Simulation summary

Within HSE06, the (10-11) surface of rhombohedral RuKO3 [R-3m, rhombohedral] (4.5 Å film) is found to have an E_vac − EF of 3.17 eV.

Mg6ZnIn2 [P-62m] was studied in PBEsol, where its lowest zone-centre optic mode frequency (negative when imaginary) equals 53.12 cm⁻¹.

Within rMS-RPBEl, strontium on the molybdenum site (Sr_Mo) in D019 Ir3Mo (1 in 6) is found to have a DOS within ~0.4 eV of EF of 0.523 states/eV per atom.

Within r2SCAN+rVV10, yttrium on the scandium site (Y_Sc) (site 2 of 2) in triclinic BiSc2SbTe6 [P1, triclinic] (1 in 6) (remark: doubtful: it includes the strain energy of another functional's geometry) is found to have a substitutional energy of -0.53 eV.